First-principles data

transition-state theory on optB88-vdW//r2SCAN+rVV10 run on amorphous SiO₂ with 4.1×10¹⁴ OH/cm², reaction O-H* + Mo(MeCp)(CO)2(NO) → O-Mo(CO)2(NO)* + MeCpH (Mo(MeCp)(CO)2(NO) = dicarbonyl(methylcyclopentadienyl)(nitrosyl)molybdenum) at a full inhibitor layer of bis(dimethylamino)dimethylsilane (bound by SiMe2(NMe2)2 + H* → SiC4H12N* + C2H7N; 2.1 per nm²), less one molecule per cell,, 1.45 nm² cell, gas at 10 Pa (remark: not checked against measurements; one patch of a glass that a learned potential made; the reference layer relaxed to a lower form; the slab has a lower form; with estimated vibrations) finished: Arrhenius activation energy of the gaseous product's desorption step, 250 °C = 1.19 eV, log10 of the rate coefficient for desorption of the gaseous product in s⁻¹ at 250 °C = 6.2
transition-state theory on rev-vdW-DF2//r2SCAN+rVV10 run on H/O/TiN(111) with a full O layer on the next-layer N sites and an H:O ratio of 1:3, H sitting on O, reaction O-H* + Ru(acac)2(CO)2 → O-Ru(acac)(CO)2* + Hacac (Ru(acac)2(CO)2 = bis(acetylacetonato)dicarbonylruthenium), 1.62 nm² cell, gas at 10 Pa (remark: this method missed its lab check on sticking probabilities; from a constrained structure, not a true saddle; its electronic state is in doubt; with estimated vibrations) finished: log10 of the net rate per site in s⁻¹ at 150 °C, ignoring competing reactions = -6.7, log10 of the net rate per site in s⁻¹ at 250 °C, ignoring competing reactions = -6.7, log10 of the net rate per site in s⁻¹ at 350 °C, ignoring competing reactions = -6.7, log10 of the net rate per site in s⁻¹ at 450 °C, ignoring competing reactions = -6.6
optB88-vdW//r2SCAN+rVV10 run on clean Ru(0001), reaction Ru(tmm)(CO)3 → Ru(tmm)(CO)2* + CO* (Ru(tmm)(CO)3 = tricarbonyl(trimethylenemethane)ruthenium) at a full inhibitor layer of acetone (bound by acetone → C3H5O* + ½ H2; 4.4 per nm²), 1.57 nm² cell (remark: not checked against measurements; the inhibitors move aside, over an unknown barrier; the top may be a constrained point on the way into the layer) finished: apparent barrier (transition state vs. separated reactants) = -0.33 eV, shift of the transition-state energy by the inhibitor, inhibited less uninhibited surface, each at its best site = 2.82 eV
optB88-vdW//r2SCAN+rVV10 run on clean W(110), reaction [C6H6N]* + WF6 → F* + [C6H6N]WF5* at a full inhibitor layer of aniline (bound by aniline → C6H6N* + ½ H2; 2.7 per nm²), 1.48 nm² cell (remark: not checked against measurements; from a constrained structure, not a true saddle; the adsorbed precursor is ionized, so this holds only at about one per cell) finished: activation energy from the adsorbed state = 1.22 eV
transition-state theory on optB88-vdW//r2SCAN+rVV10 run on amorphous HfO₂ with 6.7×10¹⁴ OH/cm², reaction O-H* + Ru(acac)3 → O-Ru(acac)2* + Hacac (Ru(acac)3 = tris(acetylacetonato)ruthenium), 2.39 nm² cell, gas at 10 Pa (remark: r2SCAN+rVV10 missed its lab check on sticking probabilities; one patch of a glass that a learned potential made) finished: log10 of the net rate per site in s⁻¹ at 150 °C, ignoring competing reactions = -2.8, log10 of the net rate per site in s⁻¹ at 250 °C, ignoring competing reactions = -1.5, log10 of the net rate per site in s⁻¹ at 350 °C, ignoring competing reactions = -1.9, log10 of the net rate per site in s⁻¹ at 450 °C, ignoring competing reactions = -2.2
transition-state theory on optB88-vdW//r2SCAN+rVV10 run on bare Cu(111), reaction [C6H6N]* + HfCp2Me2 → Me* + [C6H6N]Hf(C5H5)2Me (HfCp2Me2 = bis(cyclopentadienyl)dimethylhafnium) at a full inhibitor layer of aniline (bound by aniline → C6H6N* + ½ H2; 5.4 per nm²), less one molecule per cell,, 1.48 nm² cell, gas at 10 Pa (remark: not checked against measurements; a surface atom is drawn up, over an unknown barrier; with estimated vibrations) finished: Arrhenius activation energy of the gaseous product's desorption step, 250 °C = 1.36 eV, log10 of the rate coefficient for desorption of the gaseous product in s⁻¹ at 250 °C = 5.8
r2SCAN+rVV10 run on amorphous Al₂O₃ with 7.2×10¹⁴ OH/cm², reaction O-H* + GaCl3 → O-GaCl2* + HCl at a full inhibitor layer of aniline (bound by aniline + OH* → C6H6N* + H2O; 4.5 per nm²), 1.11 nm² cell (remark: not checked against measurements; one patch of a glass that a learned potential made; the slab has a lower form) finished: reaction energy from the separated reactants to the adsorbed products = -0.02 eV, reaction energy between isolated reactants and isolated products = -0.44 eV
HSE06-D3(BJ)//r2SCAN+rVV10 run on (0001) surface of β-Si₃N₄ bearing 6.0 chlorine atoms and 6.0 NH groups per square nanometer, reaction N-H* + RuO4 → N-RuO3(OH)*, 1.50 nm² cell (remark: not checked against measurements) finished: reaction energy from the separated reactants to the adsorbed products = 2.94 eV
transition-state theory on rev-vdW-DF2//r2SCAN+rVV10 run on Mo(110) surface covered by half a monolayer of oxygen on triply coordinated sites in a (2×1) pattern, tetrakis(dimethylamido)hafnium adsorbed on a full inhibitor layer of aniline (bound by aniline → C6H6N* + ½ H2; 3.9 per nm²), 1.82 nm² cell (remark: not checked against measurements; with estimated vibrations) finished: log10 of the molecular desorption rate constant in s⁻¹ at 150 °C = 12.5
r2SCAN+rVV10 run on silicon (100)-(2×1) surface in which every dimer carries one OH group and one hydrogen atom (OH always on the same side of the row), bis(cyclopentadienyl)ruthenium adsorbed, 1.18 nm² cell (remark: not checked against measurements) finished: adsorption energy for molecular (undissociated) adsorption, negative if favorable = -0.88 eV